DFT results

| Crystal | Space group | System | Functional | Remark | Substitution energy [eV] |
|---|---|---|---|---|---|
| SnGe6 | Imm2 | As substituting for Ge (site 2 of 7), 1 in 24 | TM | doubtful: it includes the strain energy of another functional's geometry | 0.60 |
| TaMo4 | I4/mmm | Nb substituting for Mo (8-fold site), 1 in 20 | BEEF-vdW | doubtful: it includes the strain energy of another functional's geometry | -0.30 |
| BaIn2Ir4Sn4 | I-42m | As-for-Sn substitution (As(Sn)), substitution level 1/12 | DFT-PBEsol | - | 0.03 |
| Pb4Sn3S6Se | Cm | Cd-for-Pb substitution (Cd(Pb)) (site 1 of 4), substitution level 1/12 | rev-vdW-DF2 | doubtful: it includes the strain energy of another functional's geometry | 0.27 |
| Nb3In | Pm-3n | Hg substituting for In, 1 in 8 | OFR2 | - | 0.49 |
| ordered Hg0.75Zn0.25S | P-43m | Sb-for-Zn substitution (Sb(Zn)), substitution level 1/4 | r2SCAN+rVV10 | doubtful: it includes the strain energy of another functional's geometry | 2.97 |
| full-Heusler MnCo2Si | - | Hf-for-Co substitution (Hf(Co)), substitution level 1/16 | DFT-PBEsol | - | 2.16 |
| YZrCo2 | P4/mmm | W-for-Zr substitution (W(Zr)), substitution level 1/8 | DFT-PBEsol | - | 1.28 |
| six-layer hexagonal barium ruthenate | - | Y-for-Ba substitution (Y(Ba)) (site 1 of 2), substitution level 1/6 | optPBE-vdW | - | -0.90 |
| W4Mo5 | I4/mmm | Cr-for-W substitution (Cr(W)), substitution level 1/12 | DFT-PBEsol | - | 0.37 |
| CaRh2Si2 | I4/mmm | Ge-for-Si substitution (Ge(Si)), substitution level 1/10 | DFT-HSE06 | - | 0.42 |
| RhPCl2 | - | Si-for-P substitution (Si(P)) in a sheet, substitution level 1/9 | AM05 | doubtful: it includes the strain energy of another functional's geometry | 0.97 |